Computed values

## Na5SnAs3 (P21/c)
r2SCAN results
electron DOS effective mass: 0.13 mₑ
N_c at room temperature: 1.2e+18 cm⁻³
energy separation between the two lowest conduction bands: 0.55 eV
hole effective mass m_p*: 0.88 mₑ
hole DOS mass m_dh: 1.4 mₑ
N_v at room temperature: 4.1e+19 cm⁻³

## rubidium lead rhodium fluoride RbPbRhF₆ (Imma)
r2SCAN results
main component V_zz of the EFG tensor at Rh: 11.1 ×10²¹ V/m²
η of the EFG at Rh: 0.17

## Hf-Zr-Rh compound HfZrRh (P4/nmm)
r2SCAN results
plasma energy ħω_p: 3.94 eV
rms band velocity at the Fermi level: 4.04 ×10⁵ m/s
ρ_0 × λ: 13.7 ×10⁻¹⁶ Ω m²
minimum plasma energy ħω_p: 3.23 eV
largest intraband plasma frequency: 4.26 eV
electrical resistivity times electron mean free path (ρ·λ) for transport along the best axis: 12.0 ×10⁻¹⁶ Ω m²

## Cu-Zn-Al compound CuZnAl₂ (R3̄m)
r2SCAN results
reflectance at 450 nm: 73 %
reflectance at 550 nm: 75 %
reflectance at 633 nm: 79 %
reflectance at 650 nm: 80 %